First-principles data

A lithium-for-ruthenium substitution in cubic AlRu in Pm$\bar{3}$m (element-rich limits at μ$_i$ = μ$_i$(pure element) or where a vacancy formation energy reaches zero, other compounds neglected) was studied in RPBE on r2SCAN geometries (remark: not checked against measurements), where its dissolution energy of Li from bulk Li (Ru-rich) equals 0.51 eV and its dissolution energy of Li from bulk Li (Al-rich) equals -0.75 eV. an extra W atom in amorphous TaN (relaxed from the largest voids, mean over sites) was studied in PBEsol on r2SCAN geometries (remark: not checked against measurements; a learned potential made the glass; the glass settled further at some sites), where its E$_{sol}$ vs. bulk W equals 0.78 eV. One CO molecule in glassy Si$_4$O$_5$N$_2$ (lowest-energy site in one cell, centered 2.68 Å from the nearest atom of the pristine glass, shortest contact C–O 2.64 Å) was studied in PBE0-D3(BJ) on r2SCAN+rVV10 geometries (remark: not checked against measurements; a learned potential made the glass; for the intact gas, which may also react with the glass), where its dissolution energy (referenced to the free gas, negative if favorable) equals -0.16 eV. Within RPBE on r2SCAN geometries, Co on N's site in HfN in Fm-3m (remark: not checked against measurements) is found to have a defect formation energy of dissolved Co, chemical potentials set by bulk Co and N$_2$ of 4.39 eV. an additional aluminum atom in the amorphous WSi$_2$ matrix (inserted into the largest voids, then relaxed, average over sites) was studied in r2SCAN (remark: not checked against measurements; a learned potential made the glass), where its E$_{sol}$ vs. bulk Al equals -0.19 eV. Within HSE06 on r2SCAN geometries, an extra Mo atom in hydrogenated amorphous silicon nitride (SiN:H) with 20% H (charge +1, Fermi level at mid-gap, mean over cells' lowest sites) (remark: not checked against measurements; the glass is a bond-switching model) is found to have an E$_{sol}$ (ref. free Mo atom) of -2.61 eV. Within r2SCAN, a silver-for-nitrogen substitution in cubic TiN in Fm$\bar{3}$m (remark: not checked against measurements) is found to have a defect formation energy of dissolved Ag, chemical potentials set by bulk Ag and N$_2$ of 9.09 eV. An aluminum-for-nitrogen substitution in tetragonal Nb$_4$N$_3$ in I4/mmm (energetically preferred inequivalent site, rich-limit μ set by the bulk elements or by vacancies forming spontaneously, secondary compounds excluded) was studied in r2SCAN (remark: not checked against measurements), where its dissolution energy of Al from bulk Al (Nb-rich) equals 4.95 eV and its dissolution energy of Al from bulk Al (N-rich) equals 7.12 eV. Within r2SCAN, an additional copper atom in the amorphous LaAlO$_3$ matrix (q = +2 e, Fermi level in mid-gap, arithmetic mean over the global-minimum sites of the cells) (remark: not checked against measurements; a learned potential made the glass) is found to have an E$_{sol}$ vs. bulk Cu of 1.73 eV and an E$_{sol}$ (ref. free Cu atom) of -2.16 eV. Within PBEsol on rescaled r2SCAN geometries, the V_Rh–B complex in orthorhombic RhSi in Pnma (3 Si and 2 Rh around B, counting Rh vacancy formation relative to pure Rh, B chemical potential set by its α-rhombohedral phase) (remark: not checked against measurements) is found to have a dissolution energy neglecting zero-point vibrations of 3.73 eV. Si on Al's site in TiAl3 in I4/mmm (the lowest of the inequivalent sites, rich limits set by the pure elements or spontaneous vacancies, ignoring other compounds) was studied in r2SCAN (remark: not checked against measurements), where its dissolution energy of Si from bulk Si (Ti-rich) equals -0.73 eV and its dissolution energy of Si from bulk Si (Al-rich) equals -0.15 eV. Within RPBE on rescaled r2SCAN geometries, the V_Ti–B complex in cubic TiC in Fm$\bar{3}$m (B next to 4 C, host C displaced off the lattice sites, including the vacancy's formation, B taken from B2H6 with release of H2, removed Ti referred to the pure element) (remark: not checked against measurements) is found to have a dissolution energy neglecting zero-point vibrations of 4.76 eV and a solution energy with zero-point vibrational energy (ZPVE) evaluated at the r2SCAN level of 4.45 eV. an additional copper atom in the amorphous TaN matrix (inserted into the largest voids, then relaxed, average over sites) was studied in r2SCAN (remark: not checked against measurements; a learned potential made the glass), where its E$_{sol}$ vs. bulk Cu equals 1.09 eV. one excess Ru atom in amorphous Si-rich silicon nitride (SiN) hydrogenated to 13 at.% H (in the 0 charge state, mean over the most stable site of each cell) was studied in DD-PBE0 on r2SCAN geometries (remark: not checked against measurements; the glass is a bond-switching model), where its E$_{sol}$ (ref. free Ru atom) equals -5.12 eV. an additional ruthenium atom in the amorphous AlN matrix (q = +3 e, Fermi level in mid-gap, arithmetic mean over the global-minimum sites of the cells) was studied in HSE06 on r2SCAN geometries (remark: not checked against measurements; a learned potential made the glass; charge or spin leaves the guest in some cells), where its E$_{sol}$ (ref. free Ru atom) equals -0.87 eV. Within r2SCAN, the V_Au–C complex in cubic Al$_2$Au in Fm$\bar{3}$m (C–Al coordination number 6, E$_f$(V_Au) included, reference states: diamond and elemental Au) (remark: not checked against measurements) is found to have a dissolution energy neglecting zero-point vibrations of 3.58 eV.